1. gas-phase dissociative ionization e⁻ + Ge(OH)(dmamp) → Ge(dmamp)⁺ + OH + 2 e⁻, dmamp: 1-dimethylamino-2-methyl-2-propoxo: PBE0-D3(BJ)//ωB97X-D3(BJ) (remark: not checked against measurements) thermodynamic threshold (T = 0 K) 9.46 eV
2. electron-attachment-induced fragmentation of vapor-phase TaH2F2 into TaH2F⁻ and neutral F: PBE0-D3(BJ)//ωB97X-D3(BJ) (remark: not checked against measurements; a ground state's spin is unsure) thermodynamic threshold (T = 0 K) 5.81 eV
3. gas-phase dissociative electron attachment e⁻ + Et2S → CH3CH2SCH2CH2⁻ (as loosely held pieces) + H, parent molecule: diethyl sulfide: PBE0-D3(BJ)//ωB97X-D3(BJ) (remark: not checked against measurements) thermodynamic threshold (T = 0 K) 2.62 eV
4. gas-phase dissociative electron attachment e⁻ + Si(OMe)(OEt) → Si(OEt) + OCH3⁻: B2GP-PLYP-D3(BJ)//ωB97X-D3(BJ) (remark: not checked against measurements) thermodynamic threshold (T = 0 K) 3.24 eV
5. electron-attachment-induced fragmentation of vapor-phase RuOCl into RuO⁻ and neutral Cl: B2GP-PLYP-D3(BJ)//ωB97X-D3(BJ) (remark: not checked against measurements; a ground state's spin is unsure; spin-contaminated) thermodynamic threshold (T = 0 K) 2.41 eV
6. dissociative electron attachment to gas-phase MoO2ClBr yielding O⁻ and MoOClBr: ωB97M-V//ωB97X-D3(BJ) (remark: not checked against measurements; unsure, as CCSD(T) disagrees) thermodynamic threshold (T = 0 K) 4.26 eV
7. the gas-phase dissociative ionization e⁻ + Ru(OH)3 → Ru(OH)2 + OH⁺ + 2 e⁻: r²SCAN-D4//ωB97X-D3(BJ) (remark: not checked against measurements) thermodynamic threshold (T = 0 K) 16.19 eV
8. gas-phase dissociative ionization e⁻ + TeH(tBu) → Te(tBu) + H⁺ + 2 e⁻: r²SCAN-D4//ωB97X-D3(BJ) (remark: not checked against measurements) thermodynamic threshold (T = 0 K) 16.29 eV
9. gas-phase dissociative electron attachment e⁻ + SeH(SiMe3) → Se(SiMe3) + H⁻: ωB97M-V//ωB97X-D3(BJ) (remark: not checked against measurements) thermodynamic threshold (T = 0 K) 2.48 eV
10. dissociative electron attachment to gas-phase TiOCl2 yielding Cl⁻ and TiOCl: B2GP-PLYP-D3(BJ)//ωB97X-D3(BJ) (remark: not checked against measurements) thermodynamic threshold (T = 0 K) 1.23 eV
11. gas-phase dissociative ionization e⁻ + HfCl(OMe)2 → Hf(OMe)2 + Cl⁺ + 2 e⁻: CCSD(T)//ωB97X-D3(BJ) (remark: not checked against measurements) thermodynamic threshold (T = 0 K) 17.86 eV
12. gas-phase dissociative electron attachment e⁻ + Si(iPr)F3 → Si(iPr)F2 + F⁻: r²SCAN-D4//ωB97X-D3(BJ) (remark: not checked against measurements) thermodynamic threshold (T = 0 K) 3.57 eV
13. dissociative ionization of gaseous AlCl3(PH3) into AlCl2(PH3) + Cl⁺ + 2 e⁻ by electron impact: CCSD(T)//ωB97X-D3(BJ) (remark: not checked against measurements) thermodynamic threshold (T = 0 K) 18.11 eV
14. gas-phase dissociative ionization e⁻ + GaMe(OtBu) → GaMe⁺ + OtBu + 2 e⁻: ωB97M-V//ωB97X-D3(BJ) (remark: not checked against measurements) thermodynamic threshold (T = 0 K) 10.13 eV
15. the gas-phase dissociative electron attachment e⁻ + WOBr2 → WOBr + Br⁻: ωB97M-V//ωB97X-D3(BJ) (remark: not checked against measurements; a ground state's spin is unsure) thermodynamic threshold (T = 0 K) 0.76 eV
16. the gas-phase dissociative electron attachment e⁻ + IrO → Ir + O⁻: r²SCAN-D4//ωB97X-D3(BJ) (remark: not checked against measurements; includes a large, rough spin-orbit shift; a ground state's spin is unsure) thermodynamic threshold (T = 0 K) 3.45 eV
17. electron-attachment-induced fragmentation of vapor-phase MoCl2Br3 into MoClBr3⁻ and neutral Cl: r²SCAN-D4//ωB97X-D3(BJ) (remark: not checked against measurements) thermodynamic threshold (T = 0 K) -0.59 eV
18. the gas-phase ion-pair formation e⁻ + AsOI2 → AsOI⁺ + I⁻ + e⁻: r²SCAN-D4//ωB97X-D3(BJ) (remark: not checked against measurements) thermodynamic threshold (T = 0 K) 7.23 eV
19. the gas-phase dissociative ionization e⁻ + CI → C + I⁺ + 2 e⁻: ωB97M-V//ωB97X-D3(BJ) (remark: not checked against measurements) thermodynamic threshold (T = 0 K) 12.88 eV
20. dissociative ionization of gaseous VH3 into VH2 + H⁺ + 2 e⁻ by electron impact: ωB97M-V//ωB97X-D3(BJ) (remark: not checked against measurements) thermodynamic threshold (T = 0 K) 15.65 eV
21. the gas-phase ion-pair formation e⁻ + Rh(C5Me5)(CO)2 → Rh(CO)2⁻ + C5Me5⁺ + e⁻: r²SCAN-D4//ωB97X-D3(BJ) (remark: not checked against measurements) thermodynamic threshold (T = 0 K) 8.01 eV
22. gas-phase dissociative ionization e⁻ + Zn(allyl)Cl → ZnCl⁺ + allyl + 2 e⁻: B2GP-PLYP-D3(BJ)//ωB97X-D3(BJ) (remark: not checked against measurements) thermodynamic threshold (T = 0 K) 11.40 eV
23. gas-phase dissociative ionization e⁻ + SiMe(NH2)3 → Si(NH2)3 + CH3⁺ + 2 e⁻: ωB97M-V//ωB97X-D3(BJ) (remark: not checked against measurements) thermodynamic threshold (T = 0 K) 13.83 eV
24. gas-phase dissociative electron attachment e⁻ + W(vinyl)F5 → WF5 + C2H3⁻: ωB97M-V//ωB97X-D3(BJ) (remark: not checked against measurements) thermodynamic threshold (T = 0 K) 1.59 eV